compound	space group	case	method	result	measured
Sr2HgO2Cl2	#12	-	r²SCAN	high-frequency dielectric constant 3.33; lowest optical phonon frequency at Γ 39 1/cm; ω_max(Γ) with LO–TO splitting 652 1/cm; lowest polar phonon frequency 39 1/cm; static birefringence 2.88	-
Zn2Pt3O8	R-3m	temperature: 300	Boltzmann equation in PET-MAD, on a structure that the potential relaxed and DFT didn't	direction-averaged lattice thermal conductivity at 300 K from the phonon BTE with a machine-learning interatomic potential 23.93 W/(m·K); maximum directional lattice thermal conductivity κ_lat at T = 300 K (BTE with MLIP force constants) 32.48 W/(m·K); LTC in the most thermally resistive direction at 300 K from the phonon Boltzmann equation with MLIP force constants 6.83 W/(m·K); κL,max/κL,min at 300 K (MLIP, BTE) 4.76; average isotopically pure lattice thermal conductivity at 300 K (BTE, machine-learning potential) 24.34 W/(m·K); average phonon linewidth-to-frequency ratio at 300 K from the Boltzmann transport equation with a machine-learned interatomic potential 1.3 %	-
BaY2PdO5	P4/mbm	-	r²SCAN	ΔHf -2.96 eV atom⁻¹	-
hexagonal InGaO3	-	start: r²SCAN	GW (G0W0@r2SCAN)	calculated energy band gap 3.64 eV	InGaO3 (β-Ga2O3 type, C2/m): band gap = 3.3 eV (approximate)
MoO3·2H2O	#4	-	HSE	calculated Eg^dir 4.50 eV	-
CsYTe2	#166	-	r2SCAN+rVV10, averaged at 300 K	average effective mass of holes 0.62 m_e	-
LiGaH4	Cmcm	-	r2SCAN+rVV10	ρ_calc 2.15 g/cm³; energy relative to competing phases 10 meV atom⁻¹; atomisation energy per atom 2.49 eV atom⁻¹	-
MgPd2Sn	#139	-	r²SCAN	ΔHf -0.65 eV atom⁻¹	-
MgTiNi2Sb2	I-42d	-	r2SCAN+rVV10	ΔHf -0.62 eV atom⁻¹	-
Rb3Au3Sb2	#166	temperature: 600, carriers: holes, doping: 19	phonons at Γ and the response to a field (r2SCAN+rVV10)	zero-frequency dielectric constant ε(0) given to AMSET 13.5; effective polar phonon energy 8 meV	-
LaRuGe3	#107	-	phonons alone in PBEsol, at 300 K	electron λ_mfp(300 K) 7.8 nm	-
Au2BeSn	#123	-	r²SCAN	atomic volume 17.6 A^3/atom	-
ScTeCl	Pmmn	-	vdW-DF3-opt2	ρ_calc 4.09 g/cm³; energy relative to competing phases 42 meV atom⁻¹	-
ZnBr2O4	#122	-	HSE	calculated Eg^dir 3.54 eV	-
Pd5Hg3	#65	-	r2SCAN+rVV10	atomic volume 16.6 A^3/atom	-
CaCuH3	#221	-	linear response in PBEsol	λep 0.18	-
SrAs	P63/mmc	-	r2SCAN+rVV10	planar-surface αs 58 %; plasmonic quality factor −ε1/ε2 at 633 nm 0.00; reflectivity at 633 nm 36 %; light transmittance τv of a layer of thickness 10 nm under daylight illumination 77 %; difference in reflectivity between polarization directions at a wavelength of 633 nm 42 points; second-highest principal plasma energy divided by the highest 0.09	-
columbite calcium metaniobate	-	-	DD-r2SCANH with spin-orbit coupling	calculated energy band gap 6.16 eV	-
Dy3AgGeS7	P63	-	r2SCAN, for one domain at 0 K	magnitude of the longitudinal piezoelectric coefficient d33 along c 48.6 pC/N	-
Cs2ZnSnO4	#5	temperature: 300	Boltzmann equation in PET-MAD, on a structure that the potential relaxed and DFT didn't	average phonon linewidth-to-frequency ratio at 300 K from the Boltzmann transport equation with a machine-learned interatomic potential 9.4 %	-
AgNb2Se4	#156	-	r2SCAN+D4	net magnetization 0.00 μ_B/atom	-
BaHfV2O8	#164	-	r²SCAN	highest zone-centre vibrational wavenumber excluding the longitudinal-optical (LO) shift 989 1/cm; differential Raman cross-section per unit volume of the most intense peak between 700 and 1400 cm⁻¹ 211.0 10⁻⁹ per cm and steradian; total Raman scattering efficiency in the 700–1400 cm⁻¹ range (excluding LO modes) 455.2 10⁻⁹ per cm and steradian; fraction of the full spectrum's integrated Raman intensity due to the strongest line from 700 to 1400 cm⁻¹ 24 %	-
BiTaOF6	Pnma	-	r²SCAN	atomic volume 14.2 A^3/atom	-
KCu4Se3	P4/mmm	-	r2SCAN+rVV10	ΔHf -0.45 eV atom⁻¹	-
YCuZnP2	P3m1	-	r²SCAN	static εr 24.9	-
vanadium pentoxide	#12	-	r2SCAN, of the electrons alone, at long wavelengths	linear birefringence 0.484; optical index n 2.299	V2O5 (Pmmn): refractive index = 2.42
kyawthuite (bismuth antimonate)	#15	-	HSE	calculated Eg^dir 4.41 eV	-
Ca3BiBr3	#221	-	DD-RSH-CAM with spin-orbit coupling	calculated energy band gap 2.60 eV	-
SrIr2As2	#139	-	r2SCAN+rVV10	net magnetization 0.00 μ_B/atom	-
MoSe2O7	#1	-	r²SCAN	calculated energy band gap 2.27 eV	-
pyrite-type ZnSe2	Pa-3	-	r2SCAN+rVV10	ΔHf -0.45 eV atom⁻¹	-
magnesium titanate perovskite	#62	-	r2SCAN+U	ρ_calc 4.05 g/cm³	MgTiO3 (hexagonal, R-3): density = 3.91 g/cm³